Calculated properties

- Ca2Pd2TeSeO12 [C2]: r2SCAN+D3(BJ)-ATM electron band mass 2.76 m_e